First-principles data

With RPBE//rev-vdW-DF2, we obtain for the reaction CHNH2* → CNH2* + H* on Mo(111) (remark: not checked against measurements) a reaction energy with each species adsorbed separately of -0.53 eV.
With r2SCAN+rVV10//rev-vdW-DF2, we obtain for Ru(CH₃)Cl(CO)₃* + H* → RuCl(CO)₃* + CH₄* on Ru(0001) (remark: this method puts whole depositions too far uphill) a reaction energy with each species adsorbed separately of -0.29 eV.
With ωB97M-V//r2SCAN+rVV10, we obtain for the reaction O-H* + Ru(acac)2(CO)2 → O-Ru(acac)(CO)2* + Hacac (Ru(acac)2(CO)2 = bis(acetylacetonato)dicarbonylruthenium) at a full inhibitor layer of (dimethylamino)trimethylsilane (bound by SiMe3(NMe2) + H* → SiC3H9* + C2H7N; 0.7 per nm²) on methylated amorphous SiO₂ as a model for SiOCH, with 2.8 Si–CH₃ nm⁻² and 1.4 OH nm⁻² (supercell area of 1.45 nm²) (remark: not checked against measurements; one patch of a glass that a learned potential made; the slab may have a lower form) a final-state energy with products adsorbed, relative to reactants at infinite separation of 0.17 eV and a reaction energy including product desorption, relative to the separated reactants of 1.56 eV.
Calculations on the reaction N-H* + Ru(EtCp)(dmpd) → N-Ru(dmpd)* + EtCpH (Ru(EtCp)(dmpd) = (2,4-dimethylpentadienyl)(ethylcyclopentadienyl)ruthenium) at a full inhibitor layer of acetylacetone (enol) (bound by Hacac + NH2* → C5H7O2* + NH3; 3.4 per nm²), less one molecule per cell, on amorphous Si3N4 with 4.3 NH2 and 4.3 NH per nm² (1.16 nm² cell) with HSE06-D3(BJ)//r2SCAN+rVV10 (remark: not checked against measurements; its edge-sharing tetrahedra may be unusually reactive; one patch of a glass that a learned potential made; the slab has a lower form) yield a reaction energy including product desorption, relative to the separated reactants of 2.44 eV.